Computed values

Q: What does hybrid DFT (HSE06) give for CeCr$_{3}$(BO$_{3}$)$_{4}$ (space group R32, no. 155)?
A: The sizes of the largest moments within atomic spheres (Cr) is 2.45 μB and the sizes of the largest moments within atomic spheres (Ce) is 0.95 μB.